[PBEsol] MoN₃W₂ in R3: E_form = -0.26 eV per atom
[PBEsol] GeHf3O8 in P-4m2: E_form = -2.91 eV per atom